| Crystal | Symmetry | Case | Theory | Remark | Calculated band gap [eV] |
|---|---|---|---|---|---|
| Y4Ru2Zn2BC | P4/mmm | 1 + 1 superlattice | DFT (LDA) | - | 0.00 |
| Gd2VAsO8 | No. 119 | (1,1) superlattice | HISS | - | 5.78 |
| Mg2RuAg | No. 123 | - | rev-vdW-DF2 | - | 0.00 |
| YNi2SiGe | No. 28 | (2,2) superlattice | DFT-r2SCAN | - | 0.00 |
| CuTlSe2 | No. 122 | - | DFT-HSE06 | - | 0.00 |
| Fe2Ni5Pd5 | Pmmm | 1 + 1 superlattice | DFT-r2SCAN | - | 0.00 |
| BaSrMgZnN | No. 47 | (3,3) superlattice | HSE12 | - | 0.00 |
| CaLaTeSe | No. 99 | (2,2) superlattice | r2SCAN+SOC | - | 0.00 |
| CaCo2SiGe | No. 107 | - | DFT-PBEsol | - | 0.00 |
| TaNbCr3Co | P2/m | 1 + 1 superlattice | DFT-r2SCAN | - | 0.00 |
| InGaAl2Sb2As2 | P222 | 2 + 2 superlattice | DFT-HSE06 | - | 0.00 |
| BSi2As | No. 122 | - | MN12-L | - | 0.33 |
| ordered Si0.5Ge0.5SSe | No. 12 | (2,2) superlattice | M06-SX | - | 2.76 |
| NaCuClI | No. 156 | - | DFT-HSE06 | - | 2.99 |
| BaPt2Ag2Au | No. 66 | - | AM05 | - | 0.00 |
| ZnInAsSe | No. 160 | - | EV93 | - | 0.74 |
| Ba4AgAuO4F2 | No. 12 | - | DFT-HSE06 | - | 3.78 |
| rubidium tetrachloromanganate(II) | No. 139 | - | DFT-HSE06 | not the ground state | 3.92 |
| ordered ScIr2Sn0.5Ge0.5 | No. 129 | (2,2) superlattice | DFT-HSE06 | - | 0.00 |
| AgInSTe | No. 160 | - | DFT-HSE06 | - | 0.00 |
| ordered Hf0.5Ti0.5GeO4 | No. 13 | (2,2) superlattice | PBEsol+DMFT | - | 3.90 |
| In2NbVO8 | No. 38 | (1,1) superlattice | B3LYP | - | 5.02 |
| ordered ZnSe0.5S0.5 | No. 115 | (2,2) superlattice | DFT (LDA) | - | 1.28 |
| AgCuAuI2Br2 | C2 | 1 + 1 superlattice | DFT-PBEsol | - | 0.00 |